## 4H-carborundum (space group P6<sub>3</sub>mc), Co atom occupying a Si lattice site (Co<sub>Si</sub>), lowest formation energy configuration for each q
HSE results
remark: not checked against measurements
hydrostatic strain-induced shift in formation energy for charge state q = -2 at ΔV/V = -1.5%, with E<sub>F</sub> at the valence band maximum: 116 meV
hydrostatic strain-induced shift in formation energy for charge state q = -2 at ΔV/V = +1.5%, with E<sub>F</sub> at the valence band maximum: -117 meV
E<sub>form</sub>(ε<sub>biax</sub> = -2%) − E<sub>form</sub>(ε<sub>biax</sub> = 0), (001) plane, q = -2, E<sub>F</sub> = E<sub>V</sub>: 102 meV
E<sub>form</sub>(ε<sub>biax</sub> = +2%) − E<sub>form</sub>(ε<sub>biax</sub> = 0), (001) plane, q = -2, E<sub>F</sub> = E<sub>V</sub>: -480 meV
E<sub>form</sub>(ε = -1%) − E<sub>form</sub>(ε = 0), uniaxial σ ∥ [100], q = -2, E<sub>F</sub> = E<sub>V</sub>, lowest-energy orientation: -83 meV
E<sub>form</sub>(ε = +1%) − E<sub>form</sub>(ε = 0), uniaxial σ ∥ [100], q = -2, E<sub>F</sub> = E<sub>V</sub>, lowest-energy orientation: -132 meV

## AlN (aluminium nitride), Cr atom occupying an Al lattice site (Cr<sub>Al</sub>), lowest formation energy configuration for each q
HSE results
remark: not checked against measurements
hydrostatic strain-induced shift in formation energy for charge state q = +1 at ΔV/V = -1.5%, with E<sub>F</sub> at the valence band maximum: 14 meV
hydrostatic strain-induced shift in formation energy for charge state q = +1 at ΔV/V = +1.5%, with E<sub>F</sub> at the valence band maximum: -12 meV
E<sub>form</sub>(ε<sub>biax</sub> = -2%) − E<sub>form</sub>(ε<sub>biax</sub> = 0), (001) plane, q = +1, E<sub>F</sub> = E<sub>V</sub>: -128 meV
E<sub>form</sub>(ε<sub>biax</sub> = +2%) − E<sub>form</sub>(ε<sub>biax</sub> = 0), (001) plane, q = +1, E<sub>F</sub> = E<sub>V</sub>: 122 meV
E<sub>form</sub>(ε = -1%) − E<sub>form</sub>(ε = 0), uniaxial σ ∥ [100], q = +1, E<sub>F</sub> = E<sub>V</sub>, lowest-energy orientation: -27 meV
E<sub>form</sub>(ε = +1%) − E<sub>form</sub>(ε = 0), uniaxial σ ∥ [100], q = +1, E<sub>F</sub> = E<sub>V</sub>, lowest-energy orientation: 24 meV

## GaN (gallium(III) nitride), Cd atom occupying a Ga lattice site (Cd<sub>Ga</sub>), lowest formation energy configuration for each q
HSE results
remark: not checked against measurements
formation energy change ΔE<sub>form</sub> of the defect in charge state 0 for a -1.5% hydrostatic change in cell volume: 163 meV
formation energy change ΔE<sub>form</sub> of the defect in charge state 0 for a +1.5% hydrostatic change in cell volume: -160 meV
E<sub>form</sub>(ε<sub>biax</sub> = -2%) − E<sub>form</sub>(ε<sub>biax</sub> = 0), (001) plane, q = 0: 261 meV
E<sub>form</sub>(ε<sub>biax</sub> = +2%) − E<sub>form</sub>(ε<sub>biax</sub> = 0), (001) plane, q = 0: -306 meV
ΔE<sub>form</sub> (-1% strain, uniaxial stress ∥ [100], q = 0, most stable orientation): 26 meV
ΔE<sub>form</sub> (+1% strain, uniaxial stress ∥ [100], q = 0, most stable orientation): -78 meV

## Si (elemental silicon), H–N complex (H<sub>i</sub>–N<sub>i</sub>), lowest formation energy configuration for each q
HSE results
formation energy change ΔE<sub>form</sub> of the defect in charge state 0 for a -1.5% hydrostatic change in cell volume: 128 meV
formation energy change ΔE<sub>form</sub> of the defect in charge state 0 for a +1.5% hydrostatic change in cell volume: -126 meV
strain-induced change in formation energy of the defect in charge state 0, most favourable orientation, (001) biaxial strain of +2%: -217 meV
ΔE<sub>form</sub> (-1% strain, uniaxial stress ∥ [110], q = 0, most stable orientation): -11 meV
ΔE<sub>form</sub> (+1% strain, uniaxial stress ∥ [110], q = 0, most stable orientation): -113 meV

## monoclinic zirconium oxide, C–vacancy complex (C<sub>O</sub>–Va<sub>O</sub>), lowest formation energy configuration for each q
HSE results
remark: not checked against measurements
hydrostatic strain-induced shift in formation energy for charge state q = -2 at ΔV/V = -1.5%, with E<sub>F</sub> at the valence band maximum: 131 meV
hydrostatic strain-induced shift in formation energy for charge state q = -2 at ΔV/V = +1.5%, with E<sub>F</sub> at the valence band maximum: -98 meV
E<sub>form</sub>(ε<sub>biax</sub> = -2%) − E<sub>form</sub>(ε<sub>biax</sub> = 0), (001) plane, q = -2, E<sub>F</sub> = E<sub>V</sub>: 368 meV
E<sub>form</sub>(ε<sub>biax</sub> = +2%) − E<sub>form</sub>(ε<sub>biax</sub> = 0), (001) plane, q = -2, E<sub>F</sub> = E<sub>V</sub>: -282 meV
change in defect formation energy at -1% strain under uniaxial stress along [100], charge state -2, Fermi level at the VBM: 126 meV
change in defect formation energy at +1% strain under uniaxial stress along [100], charge state -2, Fermi level at the VBM: -123 meV

## InGaZnO<sub>4</sub> (indium gallium zinc oxide) (space group P2/m), Si–vacancy complex (Si<sub>Ga</sub>–Va<sub>O</sub>), ordered cations, ground-state configuration in each charge state
HSE results
remark: not checked against measurements
hydrostatic strain-induced shift in formation energy for charge state q = +1 at ΔV/V = -1.5%, with E<sub>F</sub> at the valence band maximum: -126 meV
hydrostatic strain-induced shift in formation energy for charge state q = +1 at ΔV/V = +1.5%, with E<sub>F</sub> at the valence band maximum: 109 meV
E<sub>form</sub>(ε<sub>biax</sub> = -2%) − E<sub>form</sub>(ε<sub>biax</sub> = 0), (001) plane, q = +1, E<sub>F</sub> = E<sub>V</sub>: -555 meV
E<sub>form</sub>(ε<sub>biax</sub> = +2%) − E<sub>form</sub>(ε<sub>biax</sub> = 0), (001) plane, q = +1, E<sub>F</sub> = E<sub>V</sub>: 417 meV
change in defect formation energy at -1% strain under uniaxial stress along [100], charge state +1, Fermi level at the VBM: -67 meV
change in defect formation energy at +1% strain under uniaxial stress along [100], charge state +1, Fermi level at the VBM: 61 meV

## α-quartz silicon dioxide (space group P3<sub>2</sub>21), Re atom occupying a Si lattice site (Re<sub>Si</sub>), lowest formation energy configuration for each q
HSE results
remark: the supercell may bias an open shell's anisotropy; not checked against measurements
hydrostatic strain-induced shift in formation energy for charge state q = +1 at ΔV/V = -1.5%, with E<sub>F</sub> at the valence band maximum: 19 meV
hydrostatic strain-induced shift in formation energy for charge state q = +1 at ΔV/V = +1.5%, with E<sub>F</sub> at the valence band maximum: -14 meV
E<sub>form</sub>(ε<sub>biax</sub> = -2%) − E<sub>form</sub>(ε<sub>biax</sub> = 0), (001) plane, q = +1, E<sub>F</sub> = E<sub>V</sub>: 17 meV
E<sub>form</sub>(ε<sub>biax</sub> = +2%) − E<sub>form</sub>(ε<sub>biax</sub> = 0), (001) plane, q = +1, E<sub>F</sub> = E<sub>V</sub>: -11 meV
E<sub>form</sub>(ε = -1%) − E<sub>form</sub>(ε = 0), uniaxial σ ∥ [100], q = +1, E<sub>F</sub> = E<sub>V</sub>, lowest-energy orientation: -10 meV
E<sub>form</sub>(ε = +1%) − E<sub>form</sub>(ε = 0), uniaxial σ ∥ [100], q = +1, E<sub>F</sub> = E<sub>V</sub>, lowest-energy orientation: -4 meV

## alpha-Al2O3 (space group R-3c), vacancy of Al next to interstitial H, in its lowest form at each charge
HSE results
remark: the spin is unsure; the supercell may bias an open shell's anisotropy; not checked against measurements
formation energy change ΔE<sub>form</sub> of the defect in charge state 0 for a -1.5% hydrostatic change in cell volume: 80 meV
formation energy change ΔE<sub>form</sub> of the defect in charge state 0 for a +1.5% hydrostatic change in cell volume: -93 meV
E<sub>form</sub>(ε<sub>biax</sub> = -2%) − E<sub>form</sub>(ε<sub>biax</sub> = 0), (001) plane, q = 0: 2 meV
E<sub>form</sub>(ε<sub>biax</sub> = +2%) − E<sub>form</sub>(ε<sub>biax</sub> = 0), (001) plane, q = 0: -177 meV
ΔE<sub>form</sub> (-1% strain, uniaxial stress ∥ [100], q = 0, most stable orientation): -7 meV
ΔE<sub>form</sub> (+1% strain, uniaxial stress ∥ [100], q = 0, most stable orientation): -34 meV

## monoclinic hafnium dioxide, Mg–Cu complex (Mg<sub>Hf</sub>–Cu<sub>i</sub>), lowest formation energy configuration for each q
HSE results
remark: the supercell may bias an open shell's anisotropy; not checked against measurements
formation energy change ΔE<sub>form</sub> of the defect in charge state 0 for a -1.5% hydrostatic change in cell volume: 86 meV
formation energy change ΔE<sub>form</sub> of the defect in charge state 0 for a +1.5% hydrostatic change in cell volume: -82 meV
E<sub>form</sub>(ε<sub>biax</sub> = -2%) − E<sub>form</sub>(ε<sub>biax</sub> = 0), (001) plane, q = 0: 159 meV
E<sub>form</sub>(ε<sub>biax</sub> = +2%) − E<sub>form</sub>(ε<sub>biax</sub> = 0), (001) plane, q = 0: -172 meV
strain-induced shift in formation energy for charge state q = 0, uniaxial stress along [100], ε = -1%: 61 meV
strain-induced shift in formation energy for charge state q = 0, uniaxial stress along [100], ε = +1%: -61 meV

## β-gallia (space group C2/m), Os atom occupying a Ga lattice site (Os<sub>Ga</sub>), lowest formation energy configuration for each q
HSE results
remark: the supercell may bias an open shell's anisotropy; not checked against measurements
hydrostatic strain-induced shift in formation energy for charge state q = +1 at ΔV/V = -1.5%, with E<sub>F</sub> at the valence band maximum: 57 meV
hydrostatic strain-induced shift in formation energy for charge state q = +1 at ΔV/V = +1.5%, with E<sub>F</sub> at the valence band maximum: -55 meV
E<sub>form</sub>(ε<sub>biax</sub> = -2%) − E<sub>form</sub>(ε<sub>biax</sub> = 0), (001) plane, q = +1, E<sub>F</sub> = E<sub>V</sub>: 122 meV
E<sub>form</sub>(ε<sub>biax</sub> = +2%) − E<sub>form</sub>(ε<sub>biax</sub> = 0), (001) plane, q = +1, E<sub>F</sub> = E<sub>V</sub>: -34 meV
change in defect formation energy at -1% strain under uniaxial stress along [100], charge state +1, Fermi level at the VBM: -7 meV
change in defect formation energy at +1% strain under uniaxial stress along [100], charge state +1, Fermi level at the VBM: 9 meV